vacant O site with nitrogen introduced, located close to where amorphous Al2O3 meets the (001) face of bixbyite In2O3, 0.1 Å into the a-Al2O3 from interface 1 by r2SCAN meta-GGA (remark: one site in one model; includes a wider rearrangement of the stack; the same calculation in HSE06 missed its lab check) => (+3/+2) charge-transition level measured from the valence-band top of bixbyite In2O3 0.71 eV, (+2/-1) charge-transition level measured from the valence-band top of bixbyite In2O3 1.49 eV
C + N system (two neutral atoms in free space), lowest electronic state found, head-on collision, vs. center-of-mass energy by scalar-relativistic PBE0 (remark: not checked against measurements) => minimum internuclear distance at a collision energy of 1000 eV 0.2044 Å, minimum internuclear distance at a collision energy of 3000 eV 0.1087 Å
12-cation-layer free-standing (100) slab of NaCl-type MgO (Fm-3m), clean slab by r²SCAN+rVV10 (remark: the same calculation in HSE06 missed its lab check; the k-mesh can miss a band edge) => E_vac − E_VBM(bulk) averaged over both surfaces 5.45 eV
amorphous HfO2 with 6.7 OH per nm², then modified (OH replaced by Cl: 0.8 per nm²), recoil ejection of Cl from the surface, T = 0 K, cell area A = 1.19 nm², outward recoil ⊥ surface, outermost Cl bound to 1 surface Hf by r²SCAN molecular dynamics (remark: not checked against measurements; a learned potential made the glass) => estimated outward kinetic energy Ek retained by the chlorine atom after ejection by a recoil of 6.767 eV 0.49 eV, estimated outward kinetic energy Ek retained by the chlorine atom after ejection by a recoil of 8.354 eV 2.04 eV
ordered Hf0.5Zr0.5O2 in Pc, monoclinic, N(O) center, polar orthorhombic phase, Hf and Zr in alternate (001) planes, charge +1, at a 3-fold site of O, C1 symmetry, local vibrational mode: the only one by HSE06 at r²SCAN's lattice (remark: its lab check passed, but had no case like this; may lie within the host's longitudinal optical band) => harmonic wavenumber 857 cm-1
the Σ17 (223)[1-10] symmetric tilt grain boundary in bcc Nb by RPBE (remark: not checked against measurements) => separation energy 3.57 J/m²
LuGe2 in Cmcm by RPBE + Boltzmann transport (remark: the same calculation in r2SCAN missed its lab check) => ρph along the a axis at 295 K 24.3 uOhm cm, electrical resistivity due to phonon scattering at 295 K, current along b 38.2 uOhm cm, c-axis phonon-limited resistivity at 295 K 16.6 uOhm cm, directionally averaged electron-phonon resistivity at 295 K 23.5 uOhm cm
gaseous FeF2, name: iron difluoride by binary-encounter-Bethe (BEB) theory on Hartree-Fock orbitals with an ωB97M-V threshold (remark: not checked against measurements; Hartree-Fock's electronic state may differ from DFT's) => total ionisation cross section σ_ion for 100 eV electrons 4.87 Å², total ionisation cross section σ_ion for 200 eV electrons 4.67 Å², total ionisation cross section σ_ion for 500 eV electrons 3.25 Å², total ionisation cross section σ_ion for 1000 eV electrons 2.13 Å²
α-cristobalite SiO2(101) with 4.9 single silanols per nm², P atom (bonded to 5 F, and to O of the surface) of intact adsorbed PF5, coverage 0.61 per nm² by HSE06 ΔSCF on r²SCAN+rVV10 geometries (remark: its lab check passed, but had no case like this; at best metastable, as a reacted form is lower) => P 2p3/2 XPS binding energy referred to the vacuum level of the surface before adsorption and calibrated to a single measured peak 142.81 eV
lone antimony atom on a free-standing one-layer 1T-TiS2 membrane with two S vacancies, one in each face and as near each other as possible, initial adsorption site, periodic layer of 46 atoms per supercell by r²SCAN+rVV10 => E_vac − EF on the atom's side 5.50 eV
gaseous NiBr⁻, triplet, anion of: nickel monobromide by PBE0-D3(BJ)//ωB97X-D3(BJ) (remark: the singlet is spin-contaminated, so the true gap is probably about twice this; a ground state's spin is unsure) => electronic energy of the singlet state with respect to the triplet state 0.15 eV
a Ge dangling bond (backed by three Ge) near the interface of Al2O3 on Ge(001), 0.7 Å into the Ge from interface 1, the upper (001) face of Ge against Al2O3, total charge 0, reaction: among the atoms of Ge• + HF, a step that breaks Ge-Ge and O-H and forms Ge-H and Ge-O by HSE06 hybrid DFT (remark: one path at one site in one model; a more direct path may be much lower; not checked against measurements) => forward activation energy 1.84 eV, reverse energy barrier 0.04 eV
amorphous In-Zn oxide (In:Zn = 1:1), O atom (bonded to 2 In and 2 Zn at 1.90 to 2.24 Å), defect-free, quenched sample 3 by LAK on r²SCAN geometries (remark: such values missed their lab check; a learned potential made the glass) => ¹⁷O quadrupolar coupling constant C_Q -1.56 MHz
an isolated pair of neutral Zn and Nb atoms, lowest electronic state found, relative to the separate atoms by scalar-relativistic PBE0 (remark: not checked against measurements) => two-body interaction energy at 2.2 Å separation 0.393 eV, two-body interaction energy at 2.4 Å separation -0.174 eV, two-body interaction energy at 2.6 Å separation -0.418 eV
dimerized Si(100) (2×1) precovered with one H per dimer atom and loaded with an additional 0.8 HCl per nm², recoil ejection of SiH2 from the surface, recoil: 6.438 eV to whole SiH2, direction: outward normal, Si-Si bonds to surface: 2, depth of group's Si below highest atom: 1.78 Å, cell: 1.18 nm², temperature: 0 K, one trajectory by r²SCAN molecular dynamics => increase in potential energy at t = 8.47 fs 0.90 eV, increase in potential energy at t = 18.21 fs 2.54 eV, increase in potential energy at t = 29.14 fs 3.91 eV, increase in potential energy at t = 47.27 fs 5.30 eV, increase in potential energy at t = 87.03 fs 5.41 eV, increase in potential energy at t = 157.49 fs 5.24 eV
Rh(CH3)(PF3)2* + H* → Rh(PF3)2* + CH4* step on the (111) surface of Rh by rev-vdW-DF2 (remark: this method missed its lab check) => activation energy relative to the separately adsorbed reactants 0.63 eV
In-Ga-Zn oxide (amorphous, 2:1:2 metal atomic ratio), In atom (bonded to 5 O; to 6 O without the defect; 2.69 Å from the defect) at an O vacancy (charge +2; the missing O was bonded to 1 In and 2 Ga; nearest metals Ga at 2.6 Å, In at 2.7 Å, Ga at 2.8 Å, Zn at 3.3 Å and Ga at 3.3 Å) by r2SCAN meta-GGA (remark: not checked against measurements; a learned potential made the glass; without the cell's charged background, about 0.2 eV higher per unit of positive charge; with the core hole its sign may differ) => initial-state ΔBE(In 1s) vs. the In mean in the defect-free film 0.11 eV, initial-state chemical shift of the In 1s XPS binding energy from the same atom's defect-free value 0.07 eV
S vacancy with added 2 F near the interface of amorphous SiO2 on monolayer MoS2, 1.5 Å inside the MoS2 monolayer, measured from interface 1 by r²SCAN+rVV10 (remark: one site in one model; a nearby site is lower; a lower state of another sort isn't counted; the defect moves or rebonds away from this site; includes a wider rearrangement of the stack; the same calculation in HSE06 missed its lab check) => thermodynamic charge transition level ε(0/-1) relative to the valence band maximum of monolayer MoS2 0.65 eV
β-gallium oxide, (V(O) + C(O)) complex, charge +1, spin 1/2, on the O site with 3 Ga at a mean 1.91 Å and the O site with 4 Ga at a mean 2.01 Å, about Cs symmetry, nucleus: Ga with 4 O at 1.82 to 1.86 Å, 4.47 Å from the atom with the most spin, mean of 2 alike by PBEsol on HSE06 geometries (remark: this charge is never the stable one) => ⁶⁹Ga quadrupole coupling constant 16.1 MHz, net unpaired spin inside the atomic Voronoi polyhedron 0.003 electrons
gas-phase ion-pair formation e⁻ + SiF3(OEt) → SiF2(OEt)⁺ + F⁻ + e⁻ by CCSD(T)//ωB97X-D3(BJ) (remark: not checked against measurements) => thermochemical threshold at 0 K 11.44 eV
a-InGaZnO4, O atom (bonded to 2 Ga and 1 Zn at 1.82 to 2.00 Å), melt-quench model no. 2, without defects by r2SCAN meta-GGA (remark: such values missed their lab check; a learned potential made the glass) => ¹⁷O quadrupolar coupling constant C_Q 4.26 MHz, quadrupole asymmetry parameter η 0.58
4H-silicon carbide in P63mc, hexagonal, (V(Si) + Ti(Si)) complex, 4H polytype, q = -2, S = 1, h and k sites of the Si sublattice, near-Cs symmetry by HSE06 hybrid DFT => total carbon spin population 1.93 electrons, total silicon spin population 0.08 electrons, total titanium spin population -0.01 electrons
substitutional C at a site 1.8 Å below the Ir(100) surface, C moves off-site on relaxation by rev-vdW-DF2 (remark: this method missed its lab check on pure metals; the real surface reconstructs, unlike this one) => ΔE_sub for C replacing Ir, with μ(C) = E(CH4, gas) − 2 E(H2, gas) and μ(Ir) = E(solid Ir) per atom 2.02 eV, E_seg (vs. equivalent site 3.8 Å deep, negative when this site is preferred) -2.40 eV
Si4O5N2/Si(001), mean line of the regular Si atoms inside the Si in a stack by PBEsol on HSE06 geometries (remark: one small model of the interface; the frozen core made Si's shifts 12% too large in test molecules) => standard deviation of the site-resolved initial-state Si 2p XPS shifts 0.12 eV